[PBEsol] ordered Hf₀.₅Zr₀.₅SeTe₀.₇₅S₀.₂₅, 2D sheet (remark: doubtful): work function = 5.02 eV
[PBE+D3(BJ)] AuIn₂(111) slab (Fm3̄m, no. 225), t_film = 11.3 Å: work function = 4.04 eV
[r2SCAN] TaNbRu2 (P4/mmm), (110) surface, 6.5 Å film: work function = 4.57 eV
[rev-vdW-DF2] Hf₅ZrN₆(100) slab (C2/m, no. 12), t_film = 13.5 Å: work function = 2.60 eV
[PBE] HfTiN(010) slab (Cmmm, no. 65), t_film = 3.7 Å: work function = 3.70 eV
[LDA] CaB₆(110) slab (Pm3̄m, no. 221), t_film = 14.6 Å: work function = 5.24 eV; vs experimental value: CaB6 (Pm-3m): work function = 2.86 eV (Richardson constant 2.6 A/cm2K2)
[PBEsol] FePt, (110) slab, with a thickness of about 8 Å: work function = 5.08 eV
[PBE] CoRu(110) slab (P4/mmm, no. 123), t_film = 7.2 Å: work function = 4.64 eV